Calculated properties

We ran DFT-HSE06 on a (100) slab of NiPdPtCo in #119 (t_film = 5.6 Å) and found that its WF is 4.56 eV. We ran DFT-r2SCAN on the (010) surface of Hf2ZrTiN2 in Amm2 (15.0 Å film) and found that its WF is 3.62 eV. We ran DFT-r2SCAN on a (100) slab of In2Pd5Ge in #55 (t_film = 5.6 Å) and found that its WF is 4.54 eV. When a (11-20) slab of AgPdLaMg in #160 (t_film = 9.3 Å) is calculated with DFT-HSE06, the WF is 3.42 eV. We ran DFT-PBEsol on a (110) film of Fe4IrAl5 (about 8 Å thick, with In for the outermost Al) and found that its WF is 4.12 eV. We ran mBEEF on an ultrathin sheet of ScIBr in #11 (N = 3 layers) and found that its WF is 3.38 eV. We ran PBEsol+D3(BJ) on a (10-10) slab of BiGa3 in #194 (t_film = 11.4 Å) and found that its WF is 4.14 eV. When the (10-10) surface of Cs2BiF6 in P-3m1 (11.2 Å film) is calculated with DFT (LDA), the WF is 5.40 eV. When a (001) slab of AgS2 in #205 (t_film = 9.2 Å) is calculated with DFT-HSE06, the WF is 5.47 eV. When a (101) slab of Ru3NbGe2 in #123 (t_film = 11.4 Å) is calculated with DFT-PBEsol, the WF is 4.58 eV. We ran DFT-HSE06 on a (110) slab of Mo3V in #225 (t_film = 6.5 Å) and found that its WF is 4.77 eV. When a (10-10) slab of Cu4PtCo in #164 (t_film = 4.5 Å) is calculated with DFT-r2SCAN, the WF is 4.74 eV. We ran N12 on a (010) slab of MoTa5 in #65 (t_film = 6.9 Å) and found that its WF is 4.55 eV. We ran HISS on a thin film exposing the (010) face of ZnNi2Sc2 (thickness ≈ 8 Å, indices referred to the ordered cell, Ir substituted for the outermost Ni) and found that its WF is 3.84 eV. We ran DFT-PBEsol on tin substituting for antimony (Sn_Sb) (site 2 of 2) in a sheet of InBi3Sb2Te9 (sublattice concentration 1/4) (remark: doubtful) and found that its WF is 5.06 eV. When a (100) slab of Ti4CO5 in #12 (t_film = 18.3 Å) is calculated with DFT-PBEsol, the WF is 3.47 eV.